{"formula": "InAl2SnS6", "sg": "C2/c, monoclinic", "xc": "r2SCAN meta-GGA", "remark": "metallic, and in good metals electrons carry most of the heat", "bulk-to-shear modulus ratio": 2.52, "vl [km/s]": 5.24, "shear-wave speed cs [km/s]": 2.67, "mean sound speed [km/s]": 2.99, "T_Debye [K]": 317, "κL,min [W/(m·K)]": 0.75}
{"formula": "Ag4AuAl", "sg": "Cmmm, orthorhombic", "xc": "r2SCAN meta-GGA", "volume per atom [A^3/atom]": 16.9}
{"formula": "Sr2CuO2Cl", "sg": "R-3m, rhombohedral", "xc": "HSE06 hybrid DFT", "calculated smallest valence-to-conduction band separation at the same k-point [eV]": 4.28, "bandgap calculated with spin–orbit coupling (SOC) [eV]": 4.18}
{"formula": "TbNi2P2", "sg": "I4/mmm, tetragonal", "xc": "r2SCAN meta-GGA", "interband ε2 at 3 eV": 12, "interband ε2 at 5 eV": 7.6}
{"formula": "MgCo2Ga2", "sg": "P4/m, tetragonal", "xc": "r2SCAN meta-GGA", "single-crystal elastic constant C16 [GPa]": -20.1}
{"formula": "Mg3IrIn3", "sg": "P63/mmc, hexagonal", "case": "193Ir Mössbauer spectrum", "xc": "r2SCAN meta-GGA", "Ir isomer shift relative to Ir metal [mm/s]": -0.03}
{"formula": "Li4Mg2HgTl", "sg": "P-4m2, tetragonal", "xc": "r2SCAN meta-GGA", "interband ε2 at 0.5 eV": 67, "interband ε2 at 0.75 eV": 36, "interband ε2 at 1 eV": 15, "interband ε2 at 1.25 eV": 8.1, "interband ε2 at 1.5 eV": 4.4, "interband ε2 at 2 eV": 1.9}
{"formula": "rhombohedral Ca3SiO5", "sg": "R3m, rhombohedral", "xc": "GW (G₀W₀@r2SCAN)", "calculated smallest valence-to-conduction band separation at the same k-point [eV]": 6.21, "QP renormalization factor Z_VBM": 0.78, "quasiparticle renormalization factor Z at the CBM": 0.86}
{"formula": "CsGeIBr2", "sg": "P4/mmm, tetragonal", "xc": "r2SCAN+rVV10", "NN Ge–Br separation [Å]": 2.76, "NN Ge–I separation [Å]": 2.92, "NN Cs–I separation [Å]": 3.90}
{"formula": "SrCaMgBi2", "sg": "Cmc21, orthorhombic", "xc": "GW (G₀W₀@r2SCAN)", "calculated VBM–CBM gap [eV]": 1.04}
{"formula": "Ba3MnN4", "sg": "Pbca, orthorhombic", "xc": "r2SCAN meta-GGA", "N(EF) [per eV per atom]": 0.47}
{"formula": "CuV3(PO4)6", "sg": "R3, rhombohedral", "xc": "r2SCAN meta-GGA", "me* along c [m_0]": 43}
{"formula": "Y4AgTe3", "sg": "Cmmm", "xc": "r2SCAN+rVV10", "unscreened plasma energy of the conduction electrons [eV]": 2.91, "minimum principal-axis bare plasma energy ħω_p,min [eV]": 2.59, "lowest plasmon frequency [eV]": 14.60, "αs (opaque sample) [%]": 55, "fraction of daylight transmitted by a 10-nm-thick film [%]": 53, "spectral width of the hyperbolic regime [eV]": 0.00}
{"formula": "LaNiIn3", "sg": "I4mm, tetragonal", "xc": "r2SCAN meta-GGA", "R(450 nm) [%]": 50, "R(550 nm) [%]": 52, "R(633 nm) [%]": 52, "R(650 nm) [%]": 51}
{"formula": "BaSnTe2", "sg": "P4/mmm, tetragonal", "xc": "r2SCAN+rVV10", "energy above the convex hull [meV/atom]": 97, "cohesion energy [eV atom⁻¹]": 3.78, "calculated density [g/cm3]": 5.59, "E_form (SOC) [eV atom⁻¹]": -1.092}
{"formula": "TlNpPuO6", "sg": "C2/m, monoclinic", "xc": "r2SCAN+U", "magnetic moment per atom [Bohr magnetons per atom]": 0.33}
{"formula": "La2IrSn", "sg": "Cmcm, orthorhombic", "xc": "r2SCAN meta-GGA", "NN Ir–Sn separation [Å]": 2.82, "NN La–Ir separation [Å]": 2.86}
{"formula": "SrNiPdSi2", "sg": "I-4m2, tetragonal", "xc": "r2SCAN meta-GGA", "unscreened plasma energy of the conduction electrons [eV]": 5.36, "minimum principal-axis bare plasma energy ħω_p,min [eV]": 5.30, "lowest plasmon frequency [eV]": 14.48, "plasmonic figure of merit −ε′/ε″ at 633 nm": 0.33, "αs (opaque sample) [%]": 40, "fraction of daylight transmitted by a 10-nm-thick film [%]": 46}
{"formula": "Rb3Pa2NpTe6", "sg": "C2/m, monoclinic", "xc": "r2SCAN+rVV10", "bandgap calculated with spin–orbit coupling (SOC) [eV]": 0.00}
{"formula": "Ta2Fe", "sg": "P-3m1, trigonal", "xc": "r2SCAN meta-GGA", "magnetic moment per atom [Bohr magnetons per atom]": 0.00}
{"formula": "Ca10(PO4)6Se", "sg": "P-3, trigonal", "xc": "r2SCAN meta-GGA", "compression modulus [GPa]": 89}
{"formula": "La2Ga2Si", "sg": "C2/m, monoclinic", "xc": "r2SCAN meta-GGA", "R(450 nm) [%]": 45, "R(550 nm) [%]": 48, "R(633 nm) [%]": 50, "R(650 nm) [%]": 51}
{"formula": "FeCoPt6", "sg": "P4/mmm, tetragonal", "xc": "r2SCAN meta-GGA", "maximum integrated spin magnetization within an atomic sphere [Bohr magnetons]": 3.57}
{"formula": "Na3Mn2PuSe6", "sg": "C2/m", "xc": "r2SCAN meta-GGA", "Fermi-level DOS including spin-orbit effects [per eV per atom]": 0.27}